Calculated properties

- In₅P₃Sb₂ in #5, neutral missing In atom (site 2 of 3), 30 atoms/cell: DFT-LDA calculated ε(lowest unoccupied) − ε(highest occupied) 0.000 eV
- AlPd23Sn8 in P4/mmm: r2SCAN meta-GGA lattice parameter a 8.075 angstrom, c-axis lattice parameter 7.866 angstrom
- CoC₄N₂H₄Cl₂ in #65, two-dimensional crystal, 1 monolayer: r2SCAN+rVV10 thickness t measured between outermost atomic centres 4.122 angstrom, lattice parameter a 3.494 angstrom, b-axis length 6.990 angstrom
- BrCaHS in #186, (112̄0) surface plane, d_slab = 10.8 Å: r2SCAN meta-GGA valence band maximum below the vacuum level 6.34 eV
- BaSe₄Sn₂Sr in #10, Bi-on-Sn substitution (site 1 of 2), 1 out of 8: HSE06 hybrid DFT calculated maximum bandgap in the neighbourhood of the Fermi energy 1.036 eV, calculated ε(lowest unoccupied) − ε(highest occupied) 0.000 eV
- AgAuS₄ in #13, neutral missing Ag atom, 24 atoms/cell: r2SCAN meta-GGA average outward breathing displacement of the defect's nearest neighbours -0.066 angstrom, maximum change in position of a host atom 0.157 angstrom
- AlN₄Sc₂Y in #166, neutral missing Al atom, 32-atom host supercell, chemical potentials taken from the elemental phases: r2SCAN+rVV10 formation energy 8.31 eV
- CaGaInLa in #216: DFT (PBEsol) (remark: without LO-TO splitting) top zone-centre optical mode 169 1/cm
- C₂Nb₂V, (001) slab, thickness ≈ 11 Å, indices referred to the ordered cell, W substituted for the outermost V: r2SCAN meta-GGA average DOS within approximately ±0.2 eV of the Fermi level 0.600 states/eV per atom
- HgTl in #221, (110) surface plane, d_slab = 8.0 Å: vdW-DF average DOS within approximately ±0.2 eV of the Fermi level 0.617 states/eV per atom
- Co₂CuSi₂ in #127, Ga-on-Si substitution, 1 out of 12: HSE06 hybrid DFT average DOS within approximately ±0.4 eV of the Fermi level 0.227 states/eV per atom
- B3 BeTe, Cr-on-Be substitution, 1 out of 27: r2SCAN meta-GGA net μ_spin per cell 4 μB, largest atomic spin magnetic moment 3.762 μB